Al-site Mn at the [1-10] symmetric tilt Σ3 (112) grain boundary in CsCl-type IrAl, solute coverage of one atom per 0.88 nm² | PBEsol (remark: not checked against measurements) | segregation energy at the most stable site, relative to a substitutional site in bulk IrAl (negative = favorable segregation) -0.07 eV